We ran r2SCAN+rVV10 on rescaled r2SCAN geometries on the bound vacancy–boron pair in Zr [No. 194] (vacancies in equilibrium, under 1 bar each of B2H6 and H2, if no compound forms) (remark: not checked against measurements; a site further from the vacancy may bind it more; beyond the dilute limit, so only a formal value) and found that its log10 of the boron solubility (atoms per host atom) at 800 °C is -1.6. We ran ωB97M-V/SMD//B3LYP-D4 on the aqueous cleavage of the Si-Si bond of SiH(OH)-SiH2 in the ring SiH(OH)(SiH2)5 (a cluster model of amorphous silicon) by water (3 further explicit waters, in pure water, direct path with no adduct) (remark: this method missed its lab check) and found that its E_elec(RC) rel. to isolated reactants is -36.3 kJ mol⁻¹, its electronic energy of the first transition state relative to the separated reactants (Si-O forms, Si-Si breaks and H transfer) is 36.3 kJ/mol, its electronic energy ΔE of the intermediate (scissile bond broken, incoming group attached to the center) with respect to the free reactants is 24.0 kJ mol⁻¹, its electronic energy ΔE of the second TS (transfer of 2 H) measured from the separated reactants is 38.5 kJ mol⁻¹ and its ΔE_el(separated reactants → product complex) is -115.6 kJ mol⁻¹. We ran r2SCAN+rVV10 on the reaction Ca-O + NH3 → Ca-NH2 + H-O of one molecule with one Ca-O bond in amorphous CaMgSi2O6 (at one 2.38 Å bond picked for a low transition state, with the attacked Ca bonded to 5 O, and the leaving O to 1 Si and 3 Ca at angles of 112°, 118° and 136° to the bond, with the molecule beside it, before it reacts) (remark: a learned potential made the glass; other bonds change too) and found that its Ca–O distance (attacked atom to leaving atom) is 2.49 angstrom, its interatomic distance from the attacked Ca center to the N of the reacting molecule is 2.68 angstrom, its separation between the incoming molecule's N and the transferred H is 1.04 angstrom and its distance of the transferred hydrogen atom from the leaving oxygen atom is 1.60 angstrom. We ran r2SCAN-D4//ωB97X-D3(BJ) on the gas-phase protolysis Si(CH3)2(N(CH3)2)(NH2) + NH3 → Si(CH3)(N(CH3)2)(NH2)2 + CH4 (remark: the same calculation in ωB97M-V missed its lab check on activation energies) and found that its activation enthalpy at 298 K relative to the separated reactants on the singlet surface is 180.9 kJ mol⁻¹. When the recoil ejection of GeH from the surface of Si0.5Ge0.5(100)-(2×1), with one H on each dimer atom (kick along the outward normal to the group GeH as a whole, which has 3 Ge-Si bonds to the surface and whose Ge lies 1.49 Å below the highest atom, 1.22 nm² cell at 0 K, one trajectory after a recoil of 9.832 eV) is calculated with r2SCAN molecular dynamics, the GeH displacement along the outward normal at t = 113.13 fs is 3.51 angstrom, the GeH displacement along the outward normal at t = 141.83 fs is 4.01 angstrom and the GeH displacement along the outward normal at t = 176.63 fs is 4.51 angstrom. When a Zn atom (in C2H5Zn; bonded to C, and to 3 F of the surface) of reacted ZnEt2 (split into C2H5Zn (on F) and C2H5 (on Al)) on AlN(0001) with 3/4 ML of F (1 ML = one per top-layer Al atom) (coverage 1.00 per nm²) is calculated with r2SCAN ΔSCF on r2SCAN+rVV10 geometries (remark: not checked against measurements; the slab has an unscreened polarization field; other products may be lower), the core-level shift ΔE_B of Zn 2p3/2 referenced to Zn bonded to 2 C in isolated DEZ molecules is -0.54 eV, the initial-state part of the Zn 2p3/2 shift (relative to Zn bonded to 2 C in gaseous ZnEt2) is -0.32 eV and the final-state (screening) part of the Zn 2p3/2 shift (relative to Zn bonded to 2 C in gaseous ZnEt2) is -0.22 eV. We ran r2SCAN + T-matrix and Boltzmann transport on substitutional sulfur on the antimony site (S_{Sb}) in AlSb (charge +1, no free-carrier scattering, 1e20 defects/cm³) (remark: this method missed its lab check on dopants that give free carriers; the defect's scattering is probably a little low) and found that its 200 K lattice thermal conductivity is 43.7 W/mK, its 400 K lattice thermal conductivity is 24.2 W/mK and its 600 K lattice thermal conductivity is 16.7 W/mK. When substitutional magnesium on the aluminum site paired with substitutional gallium on the aluminum site (Mg_{Al}–Ga_{Al}) in corundum (Al2O3) (charge 0, spin 1/2, about C1 symmetry, nucleus: O with 3 Al at 1.86 to 1.95 Å and 1 Ga at 2.08 Å, 2.54 Å from the atom with the most spin) is calculated with PBEsol on HSE06 geometries, the isotropic hyperfine parameter a for ¹⁷O is -4.17 MHz, the A_dip(¹⁷O) (A∥ = A_iso + 2A_dip) is -9.54 MHz, the C_Q(¹⁷O) is 2.31 MHz and the spin-up minus spin-down electron count in the atom's Voronoi cell is 0.057 electrons. When the band of the rock of BH2 bonded to two Ge (mixed with the bend of GeH bonded to B and two Ge; one mode per cell) at the reacting site after the step BH3(g) → BH2* + H* (at the two atoms of one dimer (bare Ge and bare Ge)) on clean Ge(001)-(2×1) surface (2.6 nm² cell) is calculated with DFT-PBEsol (remark: not checked against measurements; other bonds also changed, which the equation doesn't show; the product may have lower forms; rough, from few k-points), the in-plane IR intensity per cell (x + y) is 1300 km/mol. When Ta migration by the interstitial mechanism in zinc-blende InP [F-43m] (path: the lowest for long-range travel, charge +4) is calculated with DFT (r2SCAN) (remark: this method missed its lab check), the lowest principal value of the migration dipole tensor, P_saddle − ⟨P_ground⟩ with the ground state averaged over its orientations (positive when it dilates the lattice) is 0.9 eV, the second-largest eigenvalue of the migration dipole tensor P_sad − ⟨P_gs⟩, ground state averaged over its orientations, positive sign for dilation is 3.0 eV and the max. principal value of the migration dipole tensor, transition state minus orientational average of the ground state (> 0 for expansion) is 3.0 eV. When a copper interstitial defect paired with substitutional zirconium on the silicon site (Cu_{i}–Zr_{Si}) in α-quartz SiO2 (charge +1, atom: O with 1 Si at 1.63 Å, 1 Zr at 2.00 Å and 1 Cu at 2.04 Å, 2.0 Å from the defect) is calculated with DFT (r2SCAN), the ground-state Bader charge of O is -1.45 e and the defect-induced change in the Bader charge on oxygen is 0.18 e. We ran PBEsol on HSE06 geometries on substitutional nitrogen on the oxygen site paired with substitutional chlorine on the oxygen site (N_{O}–Cl_{O}) in m-ZrO2 (charge +3, spin 1/2, on the O site with 3 Zr at a mean 2.09 Å and the O site with 3 Zr at a mean 2.09 Å, about C1 symmetry, nucleus: O with 1 N at 1.37 Å and 3 Zr at 2.26 to 2.29 Å, 1.37 Å from the atom with the most spin) and found that its isotropic hyperfine parameter a for ¹⁷O is -6.26 MHz, its A_dip(¹⁷O) (A∥ = A_iso + 2A_dip) is -24.9 MHz, its C_Q(¹⁷O) is -10.2 MHz and its spin-up minus spin-down electron count in the atom's Voronoi cell is 0.147 electrons. When gold diffusion by exchange with a vacancy in TaB2 [No. 191] (on Ta's site, paired with a vacancy of Ta) is calculated with PBEsol on r2SCAN geometries (remark: not checked against measurements), the solute–vacancy binding energy (positive = attractive) is 0.97 eV. We ran DFT (r2SCAN) on a Si₂Ge≡Ge• centre near the SiO2/relaxed Si0.5Ge0.5(001) interface (0.5 Å into the Si0.5Ge0.5 from interface 2, total charge 0, reaction: Ge-H → bare Ge + H in a nearby bond) (remark: one path at one site in one model; the products have a lower arrangement; the same calculation in HSE06 missed its lab check) and found that its reaction energy, ΔE is 1.89 eV. We ran transition-state theory on r2SCAN+rVV10 with PBEsol's prefactor on a single Ag adatom at a B step (with a triangular microfacet) of Pt(111) (remark: this method missed its lab check on barriers; the slab's magnetism may be an artefact; only a scale, as the barrier is under 3 kT) and found that its terrace hopping rate per path at 250 °C is 1.4e+11 s⁻¹ and its terrace hopping rate per path at 400 °C is 2.3e+11 s⁻¹. We ran DFT (r2SCAN) on an O atom (bonded to 3 In and 1 Ga; 3.52 Å from the defect) at an O vacancy holding one H (charge -1; as H on metal; the missing O was bonded to 1 In and 2 Ga; nearest metals In at 1.8 Å, Ga at 1.8 Å, Ga at 2.4 Å, Zn at 2.8 Å and In at 2.9 Å) in amorphous indium gallium zinc oxide with an atomic ratio of In:Ga:Zn = 2:3:1 (remark: not checked against measurements; a learned potential made the glass; metals trap two of the electrons, and in HSE06 such forms are almost never as stable as charge +1; without the cell's charged background, about 0.2 eV higher per unit of positive charge; with the core hole its sign may differ) and found that its O 1s binding energy shift in the initial-state approximation, relative to the O mean in the pristine film is -0.42 eV and its ΔE_B(O 1s, initial state) with respect to the same site in the defect-free cell is -0.33 eV.